DFT results

According to r2SCAN + spin-orbit coupling, tetragonal Pt2VGa [P4/mmm, No. 123] has an orbital moments (spins along c, Ga) of -0.002 μB and an orbital moments (spins along a, Ga) of -0.003 μB.

At the r²SCAN level, tetragonal Zr2Pt [I4/mcm, No. 140] shows a field gradient Vzz (Pt) of -12.1 ×10²¹ V/m² and a field gradient's asymmetry (Pt) of 0.00.

At the r²SCAN level, Eu3Sc2O7 [Cmc21] shows a mean Bader charge (Eu) of 1.92 e, a mean Bader charge (Sc) of 2.07 e and a mean Bader charge (O) of -1.41 e.

At the r²SCAN level, monoclinic Ac2HgOsO8 [C2/m, No. 12] shows a field gradient Vzz (Hg) of -73.3 ×10²¹ V/m², a field gradient's asymmetry (Hg) of 0.11, a quadrupole coupling size (Hg) of 686 MHz and a highest NQR line (Hg) of 344 MHz.

According to r2SCAN+U, Ba2CoSbO6 [I4/mmm] has a mean Bader charge (O) of -1.32 e.

According to r2SCAN with HSE06 band edges, iron incorporated on the silicon sublattice (FeSi) in high-temperature barium metasilicate (in the growth limit that most favours this defect) has a formation energy with Fermi level in mid gap of 0.64 eV.

According to r2SCAN+rVV10, Cmcm Pd3S(001) on P21/m ZrSe3(001) has an interface dipole of 0.30 eV.

According to HSE06 + spin-orbit coupling, hole transport in trigonal TiMo2Se4S2 [P3m1, No. 156] has a highest power factor over relaxation time (with a coefficient of at least 100 microvolt per K, 600 K) of 10 ×10¹⁰ W/(m K² s).